RuLu(111) slab [Pm3̄m] | r2SCAN | vacuum work function 3.72 eV
ThAl2 [P6/mmm], (10-11) surface | LDA | vacuum work function 4.15 eV
PtIrLa₃(001) slab [C2/m] | r2SCAN | vacuum work function 2.60 eV
AlHf₃N(130) slab [Cmcm] | r2SCAN | vacuum work function 3.94 eV
Pb₃La₅(112̄2) slab [P6₃/mcm] | r²SCAN+rVV10 | vacuum work function 3.14 eV
Hf₇N₈(111̄) slab [P1̄] | r2SCAN | vacuum work function 2.52 eV
Bi₂SnSr₂(112) slab [Immm] | r2SCAN | vacuum work function 3.33 eV
palladosilicide (Pd₂Si), (303̄2) slab | PBEsol | vacuum work function 4.81 eV; vs lab value: Pd2Si (P-62m): work function 5.1 eV
Pd₂NdGe(201) slab [Pnma] | r2SCAN | vacuum work function 3.76 eV
SnZr₂Sc(041) slab [Cmcm] | r2SCAN | vacuum work function 3.88 eV
phi-In₂Ag(110) slab [I4/mcm] | r2SCAN | vacuum work function 4.05 eV
Cu₄SrAs₂(101̄7) slab [R3̄m] | PBEsol | vacuum work function 4.15 eV